Pd3AgCu2 (P-3m1) by GGA-PBEsol → cell volume per atom 13.9 Å3/atom
Sc3Ga (I4/mmm) by GGA-PBEsol → cell volume per atom 20.3 Å3/atom
Zn3SSe2 (P3m1) by DFT-LDA → cell volume per atom 20.7 Å3/atom
In5AlP4As2 (P3m1), +0.8% biaxial strain in the (0001) plane by GFN1-xTB (tight binding) → cell volume per atom 26.1 Å3/atom